HgCd2S2Se (P3m1), (11-20) surface, 8.4 Å film
functional: PBEsol
average nearest-neighbor distance: 2.499 Å
vertical distance between the film's topmost and bottommost nuclei: 7.112 Å
minimum nearest-neighbour distance: 2.452 Å

PbTh (R-3m), (11-20) surface, film thickness 5.2 Å
functional: r²SCAN+SOC
DOS near EF (about ±0.2 eV): 0.922 states/eV per atom

C54 TiSi2 (Fddd), (010) surface, 4.1 Å film
functional: PBE
surface formation energy: 1.9 J m-2

Ge3C (P3m1)
functional: PBEsol
a-axis lattice constant: 3.611 Å
lattice parameter c: 12.10 Å
mass density: 5.586 g/cc
average nearest-neighbor distance: 2.145 Å
minimum nearest-neighbour distance: 1.989 Å

Ga4Al2In2As5N3 (Pm)
functional: r2SCAN
mass density: 5.391 g/cc
average nearest-neighbor distance: 2.142 Å
a-axis lattice constant: 6.260 Å
b-axis length: 3.729 Å
lattice parameter c: 12.92 Å
β (conventional cell): 90.11 deg

InGaSe2 (Pm)
functional: PET-OMat-S+D3(BJ) (machine-learned potential)
formation energy per atom: -0.5 eV/atom

Cu2Ga2SSe3 (C2), neutral Ga vacancy, 32-atom cell, from the pure elements
functional: LDA
remark: doubtful: it includes the strain energy of another functional's geometry
formation energy: 3.0 eV

fcc aluminum, (111) surface, film thickness 11.7 Å
functional: EAM (force field)
surface formation energy: 0.9 J m-2
measured: Al (Fm-3m): mean surface energy 0.98 J/m² (solid-vapor surface)